Calculated properties

[HISS] CsSrBiBr₆ in P312, trigonal, -0.8% biaxial strain in the (11-20) plane: calculated smallest valence-to-conduction band gap at the same k-point = 4.809 eV
[HSE06] Zr2Si3C5 in Imm2, on the lattice of Ti2Si3C5: calculated smallest valence-to-conduction band gap at the same k-point = 1.177 eV
[GW (G0W0 from HSE06)] ScGaN₂ in P3̄m1, trigonal, on the lattice of ScAlN2: calculated smallest valence-to-conduction band gap at the same k-point = 2.147 eV
[N12-SX] BaPbF₄ in P4/mmm, tetragonal: calculated smallest valence-to-conduction band gap at the same k-point = 6.524 eV